{"compound": "phosphosilicate glass (PSG) with P:Si = 1:8 (Si32P4O74 model)", "system": "reaction P=O + NH3 → P(NH2)-OH of one molecule with one P=O bond, at one 1.45 Å bond picked as typical, with the attacked P bonded to 4 O, and the double bond's O to 1 P, before the molecule comes", "method": "r2SCAN+rVV10", "remark": "the glass is a bond-switching model", "atoms-in-molecules (AIM) charge on the P undergoing attack [e]": 3.77, "net charge of the double-bond O atom (Bader partitioning) [e]": -1.47}
{"compound": "borophosphosilicate glass with a 3:2:14 molar ratio of boron to phosphorus to silicon (model composition Si28B6P4O75)", "system": "reaction P-O + H2 → P-H + H-O of one molecule with one P-O bond, at one 1.56 Å bond picked for a low transition state, with the attacked P bonded to 4 O, and the leaving O to 1 P and 1 Si at an angle of 152° to the bond, before the molecule comes", "method": "r2SCAN+rVV10", "remark": "the glass is a bond-switching model", "atoms-in-molecules (AIM) charge on the P undergoing attack [e]": 3.77, "Bader charge on the leaving O atom [e]": -1.61}